Computed values

AlInO<sub>3</sub> [R3c, No. 161], biaxial ε<sub>∥</sub> = -1.5%, (0001) plane by SCAN+rVV10 -> directional harmonic mean hole mass ⟨1/m<sub>h</sub>*⟩⁻¹ 2.152 m_0, energy relative to the unstrained structure 8.186 meV atom⁻¹, average in-plane stress (tensile positive) -8.071 GPa
Cu<sub>2</sub>MnS<sub>4</sub>Ti [Fmm2, No. 42], using the Cu<sub>2</sub>MnZrS<sub>4</sub> cell parameters by HISS (remark: doubtful) -> directional harmonic mean hole mass ⟨1/m<sub>h</sub>*⟩⁻¹ 2.497 m_0